Computed values

formula; symmetry; functional; remark; bulk modulus [GPa]
orthorhombic Ga1 In1 S1 Se1; Pmn21; PET-MAD-S 1.6+D3(BJ) (machine-learned potential); -; 34
La4Y4Sc; I4/mmm; DFT-PBEsol; -; 37
orthorhombic Mg3RhGa2 intermetallic; Immm; DFT-PBEsol; -; 71
A15 Mo3Pt; Pm-3n; MACE-MPA-0 (machine-learned potential); -; 305
triclinic Mg4CdHgSe6 (magnesium cadmium mercury selenide); P1; MACE-MPA-0+D3(BJ) (machine-learned potential); -; 48
Y3LuSi4; Cm; DFT (r2SCAN); -; 95
orthorhombic LaPdGa4 intermetallic; Cmcm; PET-OMat-S (machine-learned potential); -; 71
orthorhombic Cr1 Mn1 O8 Sb2; Cmmm; PET-OMat-S (machine-learned potential); not the ground state; 164
orthorhombic MgNi5 intermetallic; Cmmm; PET-OMat-S (machine-learned potential); -; 155
tetragonal YPtZnAl2 intermetallic; I4mm; PET-MAD-S 1.6 (machine-learned potential); -; 97
hexagonal Cr4AuGaC2 (chromium gold gallium carbide); P-6m2; DFT-PBEsol; -; 212
tetragonal ZrPd2Au intermetallic; I4/mmm; PET-MAD-S 1.6 (machine-learned potential); -; 140
monoclinic Al2 As2 Ga2 N1 P1; C2; PET-MAD-S 1.6 (machine-learned potential); -; 90
tetragonal Mg5Zr4 intermetallic; I4/mmm; EAM (force field); -; 81
Pd4Au4Ag; I4/mmm; PET-MAD-S 1.6 (machine-learned potential); -; 134
cubic Cu2Sn3Pb intermetallic; Pn-3m; DFT (r2SCAN); -; 69